GGA-PBEsol run on ordered WAl0.25In0.75O4 (space group P-1) finished: density of states within about 0.4 eV of the Fermi level = 0.413 states/eV per atom, energy of mixing from WAlO4 and WInO4 in the I41/a structure = 27.71 meV/atom
HISS run on Mg2N3Ta, (100) film, ~10 Å thick ({11-20} of the parent hexagonal lattice), outermost Mg replaced by Ca finished: electron affinity = 0.86 eV
r2SCAN+SOC run on Ta2W5 (space group R-3m) finished: formation energy = -0.10 eV/atom
HSE run on CuHf6Te2 (space group P-62m), (10-10) slab, film 13.0 angstroms in thickness finished: density of states within about 0.2 eV of the Fermi level = 0.739 states/eV per atom
MACE-MPA-0 (machine-learned potential) run on TaNb2Mo2Si10 (space group Fmmm) finished: formation energy = -0.47 eV/atom
LDA run on AlGa2Pt2 (space group P-3m1), tin replacing gallium (SnGa), 1-in-18 replacement (remark: doubtful: it includes the strain energy of another functional's geometry) finished: substitution energy = 0.59 eV
GGA-PBEsol run on Ag4InSc5 (space group P4/mmm), (1 1 0) slab, film 7.2 angstroms in thickness finished: surface energy = 1.28 J/m2
GGA-PBEsol run on Au8CuTi (space group C2/m) finished: formation energy = -0.16 eV/atom
vdW-DF-C09 run on AlCoNb (space group Amm2), neutral cobalt-on-niobium antisite (CoNb) (next to 5 Al, 7 Co and 4 Nb), calculated in a cell of 36 atoms finished: density of states within about 0.4 eV of the Fermi level = 1.004 states/eV per atom, spin polarisation near the Fermi level = -2.64 %, net spin moment of the cell = 0.883 μB, largest spin moment on one atom = 0.636 μB
r²SCAN run on C4NNb5 (space group R-3m), sulfur replacing nitrogen (SN), 1-in-4 replacement finished: density of states within about 0.4 eV of the Fermi level = 0.357 states/eV per atom
HSE run on AsCuGa2Te2 (space group I-4m2), (1 0 0) slab, film 4.2 angstroms in thickness finished: calculated smallest direct gap = 1.060 eV
GGA-PBEsol run on AuCa2Pt (space group P4/mmm), (1 1 0) slab, film 9.9 angstroms in thickness (remark: doubtful) finished: density of states within about 0.2 eV of the Fermi level = 0.473 states/eV per atom
GGA-PBEsol run on Au4In5Sn3 (space group Fmm2) finished: density of states within about 0.4 eV of the Fermi level = 0.351 states/eV per atom
HSE run on Ba3ScBi2O9 (space group P-3m1) finished: density of states within about 0.4 eV of the Fermi level = 0.084 states/eV per atom
HSE run on ordered HfTa0.25Nb0.75N (space group I4mm) finished: calculated band gap = 0.00 eV
r²SCAN run on Cd2SSe (space group I-42d), neutral Se-on-S antisite, 40-atom cell finished: calculated widest gap near the Fermi level = 1.249 eV, calculated gap between filled and empty levels = 1.249 eV